r²SCAN+rVV10 run on C16H11N3 (P-1, triclinic) finished: elastic constant (C11) = 20.9 GPa, elastic constant (C12) = 5.8 GPa, elastic constant (C13) = 8.5 GPa, elastic constant (C22) = 18.5 GPa, elastic constant (C23) = 8.6 GPa, elastic constant (C33) = 21.2 GPa
r²SCAN run on TmMoO4Br (P-1, triclinic) finished: elastic constant (C24) = 4.5 GPa, elastic constant (C25) = -2.8 GPa, elastic constant (C26) = 2.3 GPa, elastic constant (C34) = 3.7 GPa, elastic constant (C35) = 3.5 GPa, elastic constant (C36) = 1.4 GPa